DFT results

| Formula | Symmetry | System | Theory | Remark | EA [eV] |
|---|---|---|---|---|---|
| GaAlBAs3 | Cm | (010) surface, 3.8 Å film | r²SCAN+rVV10 | - | 3.7 |
| monoclinic HgGa2Se2 | C2/m, monoclinic | (010) slab, 9.3 Å film | r²SCAN | - | 4.0 |
| monoclinic Ba2SiO4 | P2_1/m, monoclinic | (010) slab, 5.7 Å film | HSE06 | - | 1.0 |
| monoclinic Sr4BiBr5 | C2/m, monoclinic | (100) slab, 9.2 Å film | r²SCAN+D4 | - | 1.7 |
| trigonal PbCd2STe2 | P3m1, trigonal | (11-20) slab, 4.7 Å film | TASK | - | 2.4 |
| rhombohedral PdZnF6 | R-3, rhombohedral | (11-20) slab, 12.5 Å film | PBEsol | - | 7.9 |
| Bi2Sb4S4Te5 | Cm | sheet, 1 layer | optPBE-vdW | - | 4.8 |
| hexagonal CdZn2S2Se | P6_3mc, hexagonal | (10-10) slab, 6.8 Å film | r²SCAN | - | 3.8 |
| CaMnF6 | C2/m | (100) surface, 7.8 Å film | PBEsol | - | 5.9 |
| monoclinic HfPtS3Se | Pm, monoclinic | sheet, 2 layers | MS-PBEl | doubtful | 5.2 |
| MgAs2O6 | P-31m | (11-20) surface, 9.6 Å film | PBEsol | - | 5.7 |
| monoclinic CsCl2 | C2/m, monoclinic | (010) slab, 9.4 Å film | HSE03 | - | 3.8 |
| tetragonal Ga2PBi | I-42d, tetragonal | (110) slab, 4.2 Å film | HISS | - | 3.4 |
| tetragonal Cs2NiBr5 | I4mm, tetragonal | (100) slab, 18.8 Å film | r²SCAN | - | 5.8 |
| trigonal Sr2CN2F2 | P-3m1, trigonal | (11-20) slab, 10.0 Å film | optB88-vdW | - | 1.5 |
| monoclinic InSb3Se6 | P2_1/m, monoclinic | (010) slab, 6.1 Å film | r²SCAN | - | 4.4 |
| monoclinic BaScCuSe3 | P2_1/m, monoclinic | (010) slab, 8.0 Å film | AM05 | - | 2.9 |
| monoclinic PbCd2ZnSe4 | Cm, monoclinic | (010) slab, 10.6 Å film | LDA | - | 4.2 |
| tetragonal Ag2CdGeS4 | I-42m, tetragonal | (100) slab, 5.6 Å film | PBEsol | - | 4.6 |
| monoclinic CaPS3 | C2/m, monoclinic | sheet, 2 layers | r²SCAN+D3(BJ) | - | 4.2 |
| rhombohedral PbAt2 | R-3m, rhombohedral | sheet, 3 layers | r²SCAN+rVV10 | - | 3.9 |
| HgGeSe | P3m1 | (11-20) surface, 5.9 Å film | WC | - | 3.9 |
| monoclinic AgBS2 | C2/c, monoclinic | (001) slab, 9.2 Å film | BEEF-vdW | - | 4.3 |
| orthorhombic YWN3 | Ama2, orthorhombic | (100) slab, 7.5 Å film | HSEsol | - | 2.1 |